MoSBr (space group F-43m) | r2SCAN | mass per unit volume: 5.48 g cm⁻³ | signed distance to the hull of all other phases (positive above): -24 meV atom⁻¹ | E_coh per atom: 4.23 eV atom⁻¹
Zn3SnGeTe5 (space group R3m) | r2SCAN+rVV10 | mass per unit volume: 5.87 g cm⁻³ | signed distance to the hull of all other phases (positive above): 31 meV atom⁻¹ | E_coh per atom: 2.85 eV atom⁻¹